Simulation summary

crystal, case, method, remark, total cross section for ionization by electron impact at 50 eV [Å²], total cross section for ionization by electron impact at 70 eV [Å²], total cross section for ionization by electron impact at 100 eV [Å²], total cross section for ionization by electron impact at 200 eV [Å²], total cross section for ionization by electron impact at 500 eV [Å²], total cross section for ionization by electron impact at 1000 eV [Å²]
gaseous WO(OH)2, name: dihydroxooxotungsten, binary-encounter-Bethe (BEB) theory on G0W0 levels//ωB97X-D3(BJ), not checked against measurements, 10.0, 10.8, 10.8, 8.99, 5.51, 3.41
gaseous Fe(CO)2, name: dicarbonyliron, binary-encounter-Bethe (BEB) theory on G0W0 levels//ωB97X-D3(BJ), not checked against measurements, 9.56, 10.6, 10.9, 9.56, 6.21, 3.93
gaseous RuH(iPr-amd)(CO)2, "name: dicarbonyl(N,N'-diisopropylacetamidinato)hydridoruthenium", binary-encounter-Bethe (BEB) theory on G0W0 levels//ωB97X-D3(BJ), not checked against measurements, 37.6, 40.1, 39.3, 31.7, 18.8, 11.5
gaseous Ta(SH)2, name: bis(sulfanyl)tantalum, binary-encounter-Bethe (BEB) theory on G0W0 levels//ωB97X-D3(BJ), not checked against measurements; a ground state's spin is unsure, 14.9, 14.8, 13.7, 10.2, 5.69, 3.38
gaseous BEt2, name: diethylboron, binary-encounter-Bethe (BEB) theory on G0W0 levels//ωB97X-D3(BJ), not checked against measurements, 14.0, 14.6, 14.0, 10.9, 6.26, 3.77
gaseous Fe(CO)(NO), name: carbonyl(nitrosyl)iron, binary-encounter-Bethe (BEB) theory on G0W0 levels//ωB97X-D3(BJ), not checked against measurements; spin-contaminated, 9.35, 10.4, 10.7, 9.49, 6.17, 3.92
gaseous ZnH(NMe2), name: (dimethylamido)hydridozinc, binary-encounter-Bethe (BEB) theory on G0W0 levels//ωB97X-D3(BJ), not checked against measurements, 11.1, 11.9, 11.8, 9.84, 6.19, 3.91
gaseous GaH(PH3), name: hydrido(phosphine)gallium, binary-encounter-Bethe (BEB) theory on G0W0 levels//ωB97X-D3(BJ), not checked against measurements, 9.66, 9.63, 8.96, 6.82, 4.04, 2.51
gaseous TaMe2, name: dimethyltantalum, binary-encounter-Bethe (BEB) theory on G0W0 levels//ωB97X-D3(BJ), not checked against measurements, 13.9, 13.9, 13.0, 9.87, 5.61, 3.36
gaseous YCp2(SiH3), name: bis(cyclopentadienyl)(silyl)yttrium, binary-encounter-Bethe (BEB) theory on G0W0 levels//ωB97X-D3(BJ), not checked against measurements, 33.0, 34.0, 32.3, 24.9, 14.3, 8.60
gaseous Ir(PF3)3, name: tris(trifluorophosphine)iridium, binary-encounter-Bethe (BEB) theory on G0W0 levels//ωB97X-D3(BJ), not checked against measurements, 20.6, 23.3, 24.2, 21.3, 13.7, 8.62
gaseous LaF2, name: lanthanum difluoride, binary-encounter-Bethe (BEB) theory on G0W0 levels//ωB97X-D3(BJ), not checked against measurements, 7.89, 8.36, 8.26, 6.85, 4.22, 2.61